HSE06 hybrid DFT gives Li on Ga's site in beta-Ga2O3 (C2/m) (charge 0, spin 1, on the Ga site with 4 O at a mean 1.84 Å, about C1 symmetry, nucleus: O with 3 Ga at 1.85 to 1.93 Å, 2.72 Å from the atom with the most spin) an isotropic ¹⁷O hyperfine coupling a of -3.89 MHz, an axial ¹⁷O hyperfine coupling b (A∥ = a + 2b) of -3.17 MHz, a quadrupole coupling eQVzz/h of ¹⁷O of 6.06 MHz, a field-gradient asymmetry η of 0.11, a net spin on the atom (in its Voronoi cell) of 0.041 electrons and a net s spin on the atom (in its PAW sphere) of 0.001 electrons.

optB88-vdW//rev-vdW-DF2 gives Al(EtCp) adsorbed on Al-terminated NiAl(100) (remark: the same calculation in rev-vdW-DF2 missed its lab check on binding energies; an adsorbate's ring lies on the surface, and has nearly left its metal) a harmonic free energy of adsorption at 10 Pa (200 °C) of -1.24 eV, a harmonic free energy of adsorption at 10 Pa (300 °C) of -0.92 eV and a harmonic free energy of adsorption at 10 Pa (400 °C) of -0.61 eV.

ωB97X-D3(BJ) gives gaseous V(NtBu)H3⁻ (doublet, anion of: (tert-butylimido)trihydridovanadium) a zero-point energy of 3.866 eV.

PBEsol (partly with r2SCAN force constants) + T-matrix and Boltzmann transport gives interstitial Ni in monoclinic ZrO2 (P21/c) (charge +2, no free-carrier scattering, 1e20 defects/cm³, averaged over directions) (remark: the same calculation in r2SCAN missed its lab check on dopants that give free carriers; the defect's scattering is probably a little low; the host's anharmonic force constants fit less well than usual) a lattice thermal conductivity at 300 K (with only the defect's force-constant change, as if it had no mass) of 9.60 W/(m K).

r2SCAN meta-GGA predicts that a V_Ga–H complex near the a-HfO2/a-InGaZnO4 interface (1.0 Å into the amorphous InGaZnO4 from interface 1) (remark: one site in one model; a metastable level in HSE06; the glass itself may hold the carrier; the defect moves or rebonds away from this site; includes a wider rearrangement of the stack; the same calculation in HSE06 missed its lab check) has a transition level above valence band of amorphous InGaZnO4 (-1/-2) of 0.68 eV.

rev-vdW-DF2//r2SCAN+rVV10 gives the (111) surface of CoSi2, terminated by a Si-Co-Si trilayer and initially bare, after adsorbing 0.9 S per square nanometre (1.10 nm² cell) a work function of 5.38 eV and a change in work function from the unmodified surface of 0.08 eV.

ωB97M-V/C-PCM//B3LYP-D4 gives the aqueous cleavage of the Si-O bond of SiF3-OSi(OH)3 (a cluster model of SiO2) by acid hydrolysis with H3O⁺ (1 further explicit water, etchant at 1 mol/L, associative path) (remark: this method missed its lab check; with so few waters the separated reactants lie too high, so the etchant seems too reactive) a Gibbs energy of the reactant complex relative to the separated reactants (25 °C) of 28.0 kJ/mol, a Gibbs energy of the first transition state relative to the separated reactants (Si-O forms, 25 °C) of 61.0 kJ/mol, a Gibbs energy of the first intermediate relative to the separated reactants (adduct, 25 °C) of 60.2 kJ/mol, a Gibbs energy of the second transition state relative to the separated reactants (2 H transfers, 25 °C) of 113.5 kJ/mol, a Gibbs energy of the second intermediate relative to the separated reactants (adduct, 25 °C) of 77.0 kJ/mol and a Gibbs energy of the third transition state relative to the separated reactants (Si-O breaks, 25 °C) of 77.0 kJ/mol.

r2SCAN+rVV10 predicts that a short-circuited Mo(110)/Hf0.5Zr0.5O2(001)/Mo(110) capacitor with a polar Pca2_1 film (8 cation planes thick, ordered alloy, bcc Mo strained to fit the film, abrupt single-domain model, polarization counted from cubic fluorite, with Mo in place of all the outermost cations and 1 O added for each outermost cation at its top interface, polarized away from the top interface, planes counted from the interface that the polarization points away from) (remark: not checked against measurements; the film became distorted at an interface) has an out-of-plane polar cation-anion offset in cation plane 1 of -0.13 Å, an out-of-plane polar cation-anion offset in cation plane 2 of 0.21 Å, an out-of-plane polar cation-anion offset in cation plane 3 of 0.21 Å, an out-of-plane polar cation-anion offset in cation plane 4 of 0.23 Å, an out-of-plane polar cation-anion offset in cation plane 5 of 0.23 Å and an out-of-plane polar cation-anion offset in cation plane 6 of 0.24 Å.